DFT results

Formula	Space group	System	Method	Remark	Result
Cu2HfSSe2	C2/m	(001) surface, 19.9 Å film	r2SCAN	-	surface energy 0.41 J/m2
N5 Ta4 V1	P-6m2	neutral vanadium antisite on the Ta site (site 2 of 2), periodic cell with 40 atoms	r2SCAN	-	mean outward shift of the defect site's first shell of neighbours -0.026 Å; largest shift of a host atom 0.046 Å
Ir1 Pt1 Rh2(110) surface	P4/mmm	d_slab = 7.6 Å	HSE06	doubtful: it includes the strain energy of another functional's geometry	surface energy 2.78 J/m2
Ir2 Ru1 W3(101) surface	P4/mmm	d_slab = 10.7 Å	r2SCAN	-	mean distance to the nearest neighbour 2.640 Å; distance between the film's outermost nuclei 9.560 Å; shortest distance between two atoms 2.545 Å